Calculations on MnP-type PtSi with r2SCAN+SOC yield a D(E) averaged from about 0.2 eV below to about 0.2 eV above E$_F$ of 0.221 states/eV per atom. With PBEsol+DMFT, we obtain for tetragonal intermetallic Co$_3$Ni$_4$ (I4/mmm) a largest paramagnetic-state d-shell local moment at long times of 1.109 μB and a largest instantaneous d-shell moment m$_{inst}$ of 1.687 μB. With SevenNet-0 (machine-learned potential), we obtain for the (010) surface of HfNiP (Pnma) (7.3 Å film) a surface energy σ of 1.5 J/m². With DFT (LDA), we obtain for BaCu2InS4 (I-42m) (remark: doubtful: the average over energy may be far from the value at the Fermi level itself, and can even change the other way) a D(E) averaged from about 0.4 eV below to about 0.4 eV above E$_F$ of 0.353 states/eV per atom. Calculations on orthorhombic gold copper gallium telluride AuCu$_2$GaTe$_4$ (Amm2) with r2SCAN+SOC yield a D(E) averaged from about 0.4 eV below to about 0.4 eV above E$_F$ of 0.425 states/eV per atom. Calculations on Sb2SSeTe (C2/m) with r2SCAN+D3(BJ) yield a unit-cell edge length a of 19.78 Å, a length of lattice vector b of 4.066 Å, a unit cell dimension c of 7.036 Å, a density of 5.686 g/cm^3, an average nearest-neighbor distance ⟨d$_{NN}$⟩ of 2.828 Å and a conventional-cell β of 95.68 deg. With PET-OMAD-S (machine-learned potential), we obtain for tetragonal Ga$_5$InCu$_2$P$_4$S$_4$ (I$\bar{4}$2m) a formation energy from the elements of -0.5 eV/atom. With DFT-PBEsol, we obtain for the (11-20) surface of Rb4SSe (R-3m) (5.5 Å film) a surface energy σ of 0.2 J/m². Calculations on the orthorhombic intermetallic Ru$_2$CuAl$_3$ (010) surface (Cmmm) (6.2 Å thick) with DFT-PBEsol yield a surface energy σ of 2.2 J/m². With DFT-PBEsol, we obtain for the monoclinic hafnium zirconium cobalt arsenide HfZrCoAs (001) surface (P2$_1$/m) (14.0 Å thick) a surface energy σ of 2.0 J/m². Calculations on MnFeHfSi2 (I-4m2) with hybrid DFT (HSE06) yield a magnetization M of 1.0 Bohr magnetons per atom. Calculations on the (0001) surface of CrRh3 (P63/mmc) (6.3 Å film) with mBEEF (remark: doubtful) yield a workfunction of 5.0 eV.